Computed values

Within B3LYP-D4/C-PCM, the breaking of the B-O bond in a cluster model of B₂O₃, B(OH)₂-OB(OH)₂, on reaction with H₃PO₄ in the aqueous phase (with 3 extra explicit water molecules and 1 M etchant, via an associative route) (remark: this method missed its lab check) is found to have a Gibbs energy rise at 25 °C (between the two points that set ωB97M-V's barrier) of 44.7 kJ/mol.
Within rev-vdW-DF2, CH adsorbed on Ni/Si-terminated NiSi(111) (periodic surface cell of 1.16 square nanometres) (remark: the surface itself rearranges) is found to have a work function (12.1 per nm²) of 3.97 eV and a mean Bader charge per adsorbate (12.1 per nm²) of -1.61 e.
The N_O–N_O center in m-zirconium(IV) oxide (charge +4, at a 3-fold site of O, C1 symmetry, local vibrational mode: the only one, mainly a stretch of N-N) was studied in r2SCAN, where its share of the mode's kinetic energy (on one of the defect's two N) equals 0.50 and its share of the mode's kinetic energy (on the other of the defect's two N) equals 0.50.
an isolated pair of neutral Fe and Br atoms (lowest electronic state found, classical scattering by the repulsive part of the potential, by centre-of-mass energy) was studied in scalar-relativistic PBE0 (remark: not checked against measurements), where its momentum-transfer cross section (at 100 eV) equals 3.76 Å², its momentum-transfer cross section (at 300 eV) equals 2.36 Å², its momentum-transfer cross section (at 1000 eV) equals 1.27 Å² and its momentum-transfer cross section (at 3000 eV) equals 0.634 Å².
Within HSE06 on r²SCAN geometries, InP (F-43m) with S on 3.7% of the P sites (7.3×10²⁰ cm⁻³) (periodic array of neutral dopants, at the undoped r2SCAN+rVV10 lattice, no spin-orbit coupling) (remark: this method missed its lab check) is found to have a rise of the absorption edge (undoped host with as many electrons in rigid bands) of 1.114 eV, an optical effective mass (undoped host with as many electrons in rigid bands) of 0.273 m_e and a unscreened plasma energy (undoped host with as many electrons in rigid bands) of 1.92 eV.
Within HSE06 ΔSCF on r²SCAN+rVV10 geometries, a surface O atom (bonded to 2 H and In; donating an H bond to O; 0.2 Å above the adsorbate-free surface's top heavy atom) beside intact adsorbed SiHCl3 on amorphous InGaZnO₄ surface with OH at an areal density of 6.9 nm⁻² (surface coverage 0.86 nm⁻²) (remark: its lab check passed, but had no case like this; one small patch, and a learned potential made the glass; the surface is metastable, as it has a lower form; at best metastable, as a reacted form is lower; a bond of the surface opens) is found to have a core-level O 1s binding energy (from the vacuum level of the adsorbate-free surface, calibrated to one measured line) of 538.66 eV and a core-level O 1s binding-energy shift (relative to the substrate's own line) of 4.12 eV.
Within HSE06 ΔSCF on r²SCAN geometries, N on Ge's site next to interstitial F in diamond-cubic Ge [Fd-3m] (at the measured lattice, charge 0, atom: F with 1 Ge at 1.80 Å, part of the defect) (remark: such values missed their lab check, which had only other elements; one k-point can split like atoms by about 0.3 eV) is found to have a core-level F 1s binding-energy shift (relative to interstitial F at charge -1) of 2.24 eV.
The reaction BCl3(g) + H* → BCl2* + HCl(g) (exchange with a surface group; the two bonds swap partners) at a surface Si atom on hydrogen-covered silicon (001) 2×1 surface (2.36 nm² simulation cell) was studied in rev-vdW-DF2//r²SCAN+rVV10 (remark: not checked against measurements), where its adsorption energy before reaction (negative if bound) equals -0.26 eV, its reaction energy (from the separated reactants to the separated products) equals 0.53 eV, its reaction energy (from the separated reactants to the adsorbed products, before desorption) equals 0.37 eV and its desorption energy of the gaseous product equals 0.16 eV.
Within RPBE//rev-vdW-DF2, RuH adsorbed on Ru/Si-terminated CsCl-type RuSi(110) (remark: the same calculation in rev-vdW-DF2 missed its lab check) is found to have a formation energy (against Ru(s) and H2(g)) of 1.31 eV.
Within rev-vdW-DF2, the band of the O-H stretch of hydrogen-bonded OH bonded to Si (the lower in wavenumber of 2 such; one mode per cell) at the reacting site after the step O-SiHCl2* + H2O → O-SiHCl(OH)* + HCl (earlier: SiHCl3 binds at O-H and loses Cl as HCl) on a-SiO₂ with 4.1 surface OH sites per nm² (slab model with a cell area of 1.5 nm²) (remark: such values missed their lab check in r2SCAN+rVV10; one small patch, and a learned potential made the glass; the product may have lower forms) is found to have a harmonic wavenumber of 3047 cm-1.
the reaction SiCl(CH3)3* → Si(CH3)3* + Cl* on Ni(111) was studied in RPBE//rev-vdW-DF2 (remark: the reactant is unbound in this method, so this means little), where its activation barrier from the adsorbed reactant equals 1.06 eV.
One Ar atom in amorphous phase of Al₃O₃N (diffusion bottleneck of a single cell, ring with 7 Al, 2 N and 5 O, center 0.81 Å from the nearest atom of the guest-free host, shortest contact d(Ar–Al) = 2.39 Å) was studied in r²SCAN+rVV10 (remark: a learned potential made the glass; bonds of the glass change; a lower path may be missing), where its length of the hop over the barrier equals 2.7 Å, its largest net move of an atom of the glass in the hop over the barrier equals 1.0 Å, its barrier of that single hop from its shallower side (at coarser settings) equals 0.65 eV and its barrier of that single hop from its deeper side (at coarser settings) equals 0.83 eV.
Within ωB97M-V//ωB97X-D3(BJ), the gas-phase dissociation Mo(NtBu)2(NH2) → Mo(NtBu)(NH2) + NtBu (remark: not checked against measurements) is found to have a bond dissociation energy at 0 K of 4.65 eV.
A Zn atom (bonded to 4 O at 1.87 to 2.19 Å) in amorphous InZnO_x (In/Zn = 1/1) (defect-free, melt-quenched sample 1) was studied in LAK on r²SCAN geometries (remark: such values missed their lab check; a learned potential made the glass), where its quadrupole coupling C_Q of ⁶⁷Zn equals -34.1 MHz.
thermal ALD of Al₃Ta on Al-terminated Al₃Ta(110) using TaBr₅ followed by AlH₃(N(CH₃)₃) (doses: 10 Pa for 2 s then 100 Pa for 10 s, with 5 s purges) was studied in a mean-field microkinetic model on r²SCAN+rVV10//rev-vdW-DF2 (worse than guessing on published processes) (remark: this model missed its lab check; some by-products' volatility is assumed; saturation is unsure, as dense layers rebuild the surface; the cycles deposit an excess of the co-reactant's metal, off the film's composition; the amount may depend on the film's assumed reach; the co-reactant alone keeps depositing its own metal), where its net Al growth per cycle (400 °C) equals 380000 atoms/nm² and its net Ta growth per cycle (400 °C) equals 1.5 atoms/nm².
In on Hf's site next to a vacancy of O in monoclinic HfO2 [P21/c] (charge -2, spin 1/2, on the O site with 3 Hf at a mean 2.08 Å, about C1 symmetry, nucleus: Hf with 7 O at 2.04 to 2.26 Å, 3.57 Å from the atom with the most spin) was studied in PBEsol on HSE06 geometries, where its net spin on the atom (in its Voronoi cell) equals 0.013 electrons.
Within r2SCAN, Lu,Nb-codoped polar orthorhombic ZrO₂ (Pca2₁) with 3.12% Lu and 3.12% Nb on the cation sites (fully relaxed, one Zr₃₀LuNbO₆₄ special quasirandom structure (SQS), single-domain, x_1 along the long axis and x_3 along P, with P referenced to fluorite) (remark: not checked against measurements) is found to have an elastic constant C11 of 343 GPa, an elastic constant C22 of 382 GPa, an elastic constant C33 of 375 GPa, an elastic constant C23 of 124 GPa, an elastic constant C13 of 99 GPa and an elastic constant C12 of 130 GPa.
Within r²SCAN+rVV10 on rescaled rev-vdW-DF2 geometries, a layer of atomic H on the Ir(111) surface (hydrogen coverage 10.3 nm⁻²) (remark: the same calculation in rev-vdW-DF2 missed its lab check on pure metals) is found to have a mean adsorption energy per H atom (H taken from gaseous ½ H2, negative if exothermic) of -0.49 eV.
Within harmonic transition-state theory on optB88-vdW//rev-vdW-DF2, F atom transfer from adsorbed Al(CH₃)F₂ to the Al-terminated RuAl(100) surface, leaving Al(CH₃)F* (remark: the same calculation in rev-vdW-DF2 missed its lab check on barriers) is found to have a log10 of the forward rate constant in s⁻¹ (200 °C) of 2.6, a log10 of the forward rate constant in s⁻¹ (300 °C) of 4.6, a log10 of the forward rate constant in s⁻¹ (400 °C) of 5.9, a log10 of the backward rate constant in s⁻¹ (300 °C, per site at unit coverages) of 10.4 and a log10 of the reaction probability per collision from the gas (300 °C) of 0.0.
The reaction Si-CH3 + NH3 → Si-NH2 + CH4 of one molecule with one Si-CH3 bond in Si₂₇C₁₈O₄₅H₅₄ model of organosilicate glass (SiCOH) with a methyl-to-silicon ratio of 2:3 (site selected as typical, Si–C distance 1.84 Å, first shell of 3 O and 1 C for the attacked Si, 3 H and 1 Si for the leaving C, Si–C–neighbor angles 109°, 111°, 113°) was studied in transition-state theory on r²SCAN+rVV10 (remark: not checked against measurements; the glass is a bond-switching model; no tunnelling or back reaction), where its log10 of the prefactor in s⁻¹ (including the zero-point term, 25 °C) equals 14.0, its log10 of the rate constant in s⁻¹ (once the molecule is beside the bond, 400 °C) equals -6.4, its log10 of the rate per bond in s⁻¹ (in equilibrium with the gas at 1 bar, 400 °C) equals -10.9, its log10 of the prefactor in s⁻¹ (including the zero-point term, 400 °C) equals 12.7, its log10 of the rate constant in s⁻¹ (once the molecule is beside the bond, 900 °C) equals 1.3 and its log10 of the rate per bond in s⁻¹ (in equilibrium with the gas at 1 bar, 900 °C) equals -3.6.
Within RPBE//rev-vdW-DF2, the formation of AlCl₂* and N(CH₃)₂* from Al(N(CH₃)₂)Cl₂* on the Al-terminated γ-TiAl(110) slab is found to have an activation barrier from the adsorbed reactant of 0.88 eV and an energy of the transition state relative to the gas-phase reactant of -0.46 eV.
Within transition-state theory on r²SCAN+rVV10 (no better than guessing on published processes), the initial uptake of tricarbonyl(trimethylenemethane)ruthenium after the inhibitor bis(dimethylamino)dimethylsilane (100 Pa; a layer with a one-molecule gap in each cell wherever it stays, which leaves Co(0001) and SiOCH with none) on bare Co(0001) vs. methylated a-SiO₂ as a SiOCH model (2.8 nm⁻² Si-CH₃, 1.4 nm⁻² OH) (precursor supplied at 10 Pa) (remark: this method missed its lab check on sticking probabilities; first steps on ideal surfaces, not a film's selectivity; one patch of a glass that a learned potential made; the slab may have a lower form; this approach missed its lab check on selectivity; uptake on Co(0001) may be too high; uptake on SiOCH may be too low) is found to have a log10 of the uptake rate on Co(0001) over that on SiOCH (150 °C) of 11.0.
Within r²SCAN+rVV10, wurtzite ZnO with Cd on 25% of the cation sites ((0001) film at -1% biaxial strain, one quasi-random Zn36Cd12O48 cell) (remark: not checked against measurements) is found to have an electromechanical coupling kt² of 8.5 %.
Within HSE06 on r²SCAN geometries, an In atom (bonded to 6 O; 2.57 Å from the defect) at interstitial H (charge +1; as a hydroxyl; nearest metals In at 2.6 Å, Ga at 2.8 Å, In at 2.8 Å, Ga at 3.0 Å and Ga at 3.0 Å) in amorphous InGaO_x (In/Ga = 1/1) (remark: such values missed their lab check, which had only other elements; a learned potential made the glass) is found to have a quadrupole coupling C_Q of ¹¹⁵In of -358 MHz.
Within CCSD(T)//ωB97X-D3(BJ), cleavage of the SeOBr₂–O bond in gas-phase SeO₂Br₂ (remark: not checked against measurements) is found to have a bond dissociation energy at 0 K of 2.33 eV.
Within ωB97M-V//ωB97X-D3(BJ), the gas-phase reaction Ru(C2H5)Cp(CO)2 + cyclo[NHSiH2NHSiH2] → Ru(cyclo[NSiH2NHSiH2])Cp(CO)2 + C2H6 (second reactant: a molecular model of a silazane ring of two Si; surface modeled: silicon nitride) (remark: not checked against measurements; a structure keeps a stray imaginary mode) is found to have a reaction enthalpy at 298 K of -2.9 kJ/mol, a Gibbs energy of reaction at 100 °C and 1 bar of 5.9 kJ/mol, a Gibbs energy of reaction at 200 °C and 1 bar of 9.1 kJ/mol, a Gibbs energy of reaction at 300 °C and 1 bar of 12.6 kJ/mol and a Gibbs energy of reaction at 400 °C and 1 bar of 16.2 kJ/mol.
Within transition-state theory on ωB97M-V//PBE0-D3(BJ), the gas-phase reaction Ir(Me-amd)(chd) + H2 → IrH(chd) + HMe-amd (Me-amd: N,N'-dimethylacetamidinato, chd: 1,3-cyclohexadiene) (remark: not checked against measurements; the saddle lies below the separated products; oxidative addition wasn't searched) is found to have a log10 of the rate per molecule in s⁻¹ under 100 Pa of the co-reactant (200 °C) of -4.8, a log10 of the rate per molecule in s⁻¹ under 100 Pa of the co-reactant (300 °C) of -2.1 and a log10 of the rate per molecule in s⁻¹ under 100 Pa of the co-reactant (400 °C) of -0.9.
Within PBEsol, H at the fcc Cu Σ13 (431)[-111] symmetric tilt boundary (solute concentration at the boundary of 1 atom/0.98 nm²) (remark: only its sign in r2SCAN was checked against measurements) is found to have a Rice-Wang change in the work of separation per solute atom (negative if embrittling) (solute at its most stable site on either fracture surface) of -0.51 eV.
Within transition-state theory on CCSD(T)//PBE0-D3(BJ), the gas-phase reaction BiH2(OMe) → BiH + MeOH (remark: not checked against measurements; the products need a change of spin) is found to have a log10 of the high-pressure rate constant in s⁻¹ (200 °C) of -3.0, a log10 of the high-pressure rate constant in s⁻¹ (300 °C) of -0.1 and a log10 of the high-pressure rate constant in s⁻¹ (400 °C) of 1.9.
the gas-phase reaction Ir(Me-amd)(CO)2 → Ir(Me-amd)(CO) + CO (Me-amd: N,N'-dimethylacetamidinato) was studied in ωB97M-V//PBE0-D3(BJ) (remark: not checked against measurements), where its bond dissociation enthalpy at 298 K equals 262.9 kJ/mol, its Gibbs energy of reaction at 298 K and 1 bar equals 215 kJ/mol, its Gibbs energy of reaction at 500 K and 1 bar equals 181 kJ/mol and its Gibbs energy of reaction at 700 K and 1 bar equals 147 kJ/mol.
Within LDA, polar orthorhombic (Pca21) Hf0.5Zr0.5O2 with Ga on 6.25% of the cation sites and Ta on 6.25% of the cation sites (stress-free, one quasi-random Hf14Zr14Ga2Ta2O64 cell, single domain, axis 1 the long one and 3 along the polarization as counted from fluorite) (remark: not checked against measurements) is found to have an elastic constant C44 of 83 GPa, an elastic constant C55 of 88 GPa and an elastic constant C66 of 123 GPa.
the gas-phase dissociative ionization e⁻ + AsCl2Br → AsClBr⁺ + Cl + 2 e⁻ was studied in PBE0-D3(BJ)//ωB97X-D3(BJ) (remark: not checked against measurements), where its thermochemical threshold energy at 0 K equals 11.66 eV.